{"compound": "TaW3S4Se4", "space_group": "Cm, monoclinic", "system": "Cl substituting for Se (site 4 of 4), 1 in every 8 substituted", "method": "r2SCAN+D3(BJ)-ATM+SOC", "N(E) within ~0.4 eV of EF [states/eV per atom]": 0.172}
{"compound": "SrGa6", "space_group": "P4/mmm, tetragonal", "system": "neutral interstitial B atom, simulation box of 28 atoms", "method": "vdW-DF2", "N(E) within ~0.4 eV of EF [states/eV per atom]": 0.336}
{"compound": "Pd14CuBi", "space_group": "Amm2, orthorhombic", "method": "r2SCAN+SOC", "N(E) within ~0.4 eV of EF [states/eV per atom]": 1.278}
{"compound": "bcc tungsten", "method": "PBEsol", "N(E) within ~0.4 eV of EF [states/eV per atom]": 0.461, "Hill-averaged shear modulus GH [GPa]": 143.7, "Hill-averaged Young's modulus [GPa]": 375.7, "C11 [GPa]": 533.4, "C12 [GPa]": 219.8, "C44 [GPa]": 135.6, "experimental value": "shear modulus = 160 GPa (298 K, annealed), Young's modulus = 407 GPa (bcc, 298 K), C11 = 501 GPa (bcc, single crystal, 298 K), C12 = 198 GPa (bcc, single crystal, 298 K), C44 = 160 GPa (bcc)"}
{"compound": "Ti4Ir4Si3Ge", "space_group": "Pm, monoclinic", "method": "r2SCAN", "N(E) within ~0.4 eV of EF [states/eV per atom]": 0.618, "ΔH_mix relative to TiIrSi (Pnma) and TiIrGe (Pnma) [meV/atom]": -1.548}
{"compound": "TaRuCoZn", "space_group": "F-43m", "system": "Fe substituting for Ru, 1 in 8", "method": "HSE06", "N(E) within ~0.4 eV of EF [states/eV per atom]": 0.070}
{"compound": "molybdenum disilicide", "space_group": "Pnma, orthorhombic", "system": "Re substituting for Mo, 12.5% Re doping", "method": "rVV10", "N(E) within ~0.4 eV of EF [states/eV per atom]": 0.128}
{"compound": "CoAu3Al6", "space_group": "P3m1, trigonal", "method": "r2SCAN", "N(E) within ~0.4 eV of EF [states/eV per atom]": 0.221}
{"compound": "La6AuAg", "space_group": "C2/m, monoclinic", "method": "PBEsol", "N(E) within ~0.4 eV of EF [states/eV per atom]": 1.267}
{"compound": "blue gold (AuIn2)", "system": "Mo substituting for Au, 1 in every 8 substituted", "method": "PBEsol", "N(E) within ~0.4 eV of EF [states/eV per atom]": 0.402}
{"compound": "CaY3Al8", "space_group": "R3m", "system": "Ni substituting for Al (site 3 of 4), 1 in 32", "method": "LDA", "N(E) within ~0.4 eV of EF [states/eV per atom]": 0.577}
{"compound": "MoVS3Se", "space_group": "Pmm2, orthorhombic", "method": "MGGAC", "N(E) within ~0.4 eV of EF [states/eV per atom]": 0.483}